Computed values

Ge1 Na1 Se5 Sr5 (Pm, No. 6)
functional: r²SCAN
compression modulus: 38 GPa

O8 Rb2 V3 (P4bm, No. 100)
functional: r2SCAN+U
compression modulus: 42 GPa

Bi2 C2 In2 Zr3 (R-3m, No. 166)
functional: r²SCAN
compression modulus: 60 GPa

N3 Sr2 Ta1 (Cmc2₁, No. 36)
functional: r²SCAN
compression modulus: 91 GPa

Ca2AgSi2 (C2/m)
functional: r²SCAN
compression modulus: 59 GPa

Be1 Mo1 Os1 (Ima2, No. 46)
functional: r²SCAN
compression modulus: 295 GPa

Cd1 H1 P2 (P2/c, No. 13)
functional: r²SCAN
compression modulus: 32 GPa

C4 W9 (R32, No. 155)
functional: r²SCAN
compression modulus: 352 GPa

N2 O7 Ti1 (Cmc2₁, No. 36)
functional: r2SCAN+U+rVV10
compression modulus: 29 GPa

BeCdZn2P8 (C2)
functional: r2SCAN+rVV10
compression modulus: 77 GPa

Sc4As3 (I-43d)
functional: r²SCAN
compression modulus: 91 GPa

La1 Nb3 O9 (C2/m, No. 12)
functional: PBEsol
compression modulus: 186 GPa

LaC9 (P6/mmm)
functional: r2SCAN+rVV10
compression modulus: 147 GPa

Hf2NiAl3 (R-3m)
functional: PBEsol
compression modulus: 139 GPa

Li1 Zn3 Zr2 (P4₃32, No. 212)
functional: r²SCAN
compression modulus: 92 GPa

NiSeO4 (Cmcm)
functional: r2SCAN+U+rVV10
compression modulus: 89 GPa